DFT results

[PBEsol] 2H-Si0.5Ge0.5: volume = 21.2 Å³ per atom
[PET-MAD-S 1.6 (machine-learned potential)] HfTi4VN6 in P3m1, trigonal: energy of formation = -1.84 eV per atom